Experimentally, bulk CsVO3 (Pbcm) has an optical gap of 3.37 eV (powder, indirect transition, Tauc plot). According to HSEsol, a (010) slab of cesium metavanadate (CsVO₃) [Pbcm, no. 57] (12.1 Å thick layer) has a theoretical band-gap energy of 4.51 eV.